Computed values

| compound | space group | functional | heat of formation [eV atom⁻¹] |
|---|---|---|---|
| ordered Hf0.5Zr0.5SiO4 | No. 115 | DFT (PBE) | -2.59 |